Compound, Space group, System, Method, Result
Na3Pd4Ge4, I-43m, -, DFT-r2SCAN, "phonon-limited resistivity at 300 K along the best direction in r2SCAN, with any correction for spin-orbit coupling 27.12 μΩ cm"
ScZr5N6, C2/m, -, DFT-r2SCAN, "phonon-limited resistivity at 300 K along the best direction in r2SCAN, with any correction for spin-orbit coupling 15.98 μΩ cm"
Ti3GeN, "Cmcm, #63", -, DFT-r2SCAN, "phonon-limited resistivity at 300 K along the best direction in r2SCAN, with any correction for spin-orbit coupling 16.25 μΩ cm"
B2 ScPd, -, -, DFT-r2SCAN, "phonon-limited resistivity at 300 K along the best direction in r2SCAN, with any correction for spin-orbit coupling 10.77 μΩ cm"
NaPd2In4, "P4/mmm, #123", -, DFT-r2SCAN, "phonon-limited resistivity at 300 K along the best direction in r2SCAN, with any correction for spin-orbit coupling 11.40 μΩ cm"
Ti3VC4, "Cmmm, #65", -, DFT-r2SCAN, "phonon-limited resistivity at 300 K along the best direction in r2SCAN, with any correction for spin-orbit coupling 21.63 μΩ cm"
SrCu2As2, "C2/m, #12", -, DFT-r2SCAN, "phonon-limited resistivity at 300 K along the best direction in r2SCAN, with any correction for spin-orbit coupling 29.13 μΩ cm"
Ti5CN4, "R-3m, #166", -, DFT-r2SCAN, "phonon-limited resistivity at 300 K along the best direction in r2SCAN, with any correction for spin-orbit coupling 18.84 μΩ cm"
Zr3GeC, "Cmcm, #63", -, DFT-r2SCAN, "phonon-limited resistivity at 300 K along the best direction in r2SCAN, with any correction for spin-orbit coupling 18.26 μΩ cm"
Ti3SiN2, "P6_3/mmc, #194", -, DFT-r2SCAN, "phonon-limited resistivity at 300 K along the best direction in r2SCAN, with any correction for spin-orbit coupling 49.36 μΩ cm; product of density and phonon-limited resistivity at 300 K 257.9 μΩ cm g/cm³"
B11 TiAg, "P4/nmm, #129", -, DFT-r2SCAN, "phonon-limited resistivity at 300 K along the best direction in r2SCAN, with any correction for spin-orbit coupling 8.90 μΩ cm"
Li4Cu2Ag3, "P-1, #2", -, DFT-r2SCAN, "phonon-limited resistivity at 300 K along the best direction in r2SCAN, with any correction for spin-orbit coupling 7.03 μΩ cm"
Zr4Al2S, "I-42d, #122", spin-orbit: if heavy, DFT-r2SCAN, "phonon-limited resistivity at 300 K along the best direction in r2SCAN, with any correction for spin-orbit coupling 81.66 μΩ cm; ratio of the highest to the lowest resistivity by direction in r2SCAN, with any correction for spin-orbit coupling 1.33; phonon-limited resistivity at 77 K by Ziman's formula 17.13 μΩ cm; rise of the phonon-limited resistivity with temperature at 300 K in r2SCAN, with any correction for spin-orbit coupling 0.359 % per K; Drude lifetime of the electrons at 300 K in r2SCAN, with any correction for spin-orbit coupling 7.1 fs; plasma energy in r2SCAN, with any correction for spin-orbit coupling 2.66 eV"
TiVC2, R-3m, -, DFT-r2SCAN, "phonon-limited resistivity at 300 K along the best direction in r2SCAN, with any correction for spin-orbit coupling 25.00 μΩ cm"
Sc4As3Se, "Cmmm, #65", -, DFT-r2SCAN, "phonon-limited resistivity at 300 K along the best direction in r2SCAN, with any correction for spin-orbit coupling 16.33 μΩ cm"
AlB2-type vanadium diboride, "P6/mmm, #191", spin-orbit: if heavy, DFT-r2SCAN, "phonon-limited resistivity at 300 K along the best direction in r2SCAN, with any correction for spin-orbit coupling 6.42 μΩ cm; ratio of the highest to the lowest resistivity by direction in r2SCAN, with any correction for spin-orbit coupling 1.43; phonon-limited resistivity at 77 K by Ziman's formula in r2SCAN, with any correction for spin-orbit coupling 0.31 μΩ cm; rise of the phonon-limited resistivity with temperature at 300 K 0.494 % per K; Drude lifetime of the electrons at 300 K in r2SCAN, with any correction for spin-orbit coupling 16.0 fs; plasma energy in r2SCAN, with any correction for spin-orbit coupling 6.16 eV"
NiZn4, "I4/m, #87", -, DFT-r2SCAN, "phonon-limited resistivity at 300 K along the best direction in r2SCAN, with any correction for spin-orbit coupling 7.53 μΩ cm"
GaTi3N2, P63/mmc, -, DFT-r2SCAN, "phonon-limited resistivity at 300 K along the best direction in r2SCAN, with any correction for spin-orbit coupling 74.21 μΩ cm"
Ca2ZnSi, "Amm2, #38", spin-orbit: if heavy, DFT-r2SCAN, "phonon-limited resistivity at 300 K along the best direction in r2SCAN, with any correction for spin-orbit coupling 27.87 μΩ cm; ratio of the highest to the lowest resistivity by direction in r2SCAN, with any correction for spin-orbit coupling 1.89; phonon-limited resistivity at 77 K by Ziman's formula in r2SCAN, with any correction for spin-orbit coupling 5.24 μΩ cm; rise of the phonon-limited resistivity with temperature at 300 K in r2SCAN, with any correction for spin-orbit coupling 0.364 % per K; Drude lifetime of the electrons at 300 K in r2SCAN, with any correction for spin-orbit coupling 18.1 fs; plasma energy in r2SCAN, with any correction for spin-orbit coupling 2.79 eV"
ZrNb3, "Immm, #71", -, DFT-r2SCAN, "phonon-limited resistivity at 300 K along the best direction in r2SCAN, with any correction for spin-orbit coupling 37.91 μΩ cm"
NaBaSi, "Cmcm, #63", -, DFT-r2SCAN, "phonon-limited resistivity at 300 K along the best direction in r2SCAN, with any correction for spin-orbit coupling 15.42 μΩ cm"
BaPd2In, "Pmmn, #59", -, DFT-r2SCAN, "phonon-limited resistivity at 300 K along the best direction in r2SCAN, with any correction for spin-orbit coupling 8.07 μΩ cm"
CaNiIn3, "Pnma, #62", -, DFT-r2SCAN, "phonon-limited resistivity at 300 K along the best direction in r2SCAN, with any correction for spin-orbit coupling 13.84 μΩ cm"
La2Pd4Si3P, P4mm, -, DFT-r2SCAN, "phonon-limited resistivity at 300 K along the best direction in r2SCAN, with any correction for spin-orbit coupling 16.08 μΩ cm"